DFT results

crystal, space group, case, theory, result
C11H24Cl6In2Te2, No. 2, -, rVV10, calculated smallest direct gap 3.094 eV
ZnAl4P4S, No. 160, -, DSH, calculated smallest direct gap 3.476 eV
C3H20N4S10, No. 42, -, LDA, calculated smallest direct gap 1.625 eV
PdS6Br2, No. 2, +1% uniaxial deformation along [001], SOGGA11-X, calculated smallest direct gap 4.024 eV
2H-tungsten(IV) telluride, -, -0.75% uniaxial deformation along [11-20], MN12-SX, calculated smallest direct gap 1.386 eV; median energy of the optical transitions 4.055 eV
C6H7N3OS, No. 14, at p = 1 GPa, HSE06+D3, calculated smallest direct gap 3.338 eV
caesium hexafluoroaluminate, No. 87, -, evGW@r2SCAN, calculated smallest direct gap 11.12 eV
Cs2CaMn2Te4, C2/m, "+2.4% biaxial strain in the (010) plane, other dimensions held", HSE, calculated smallest direct gap 2.807 eV; largest spin moment on one atom 4.449 μB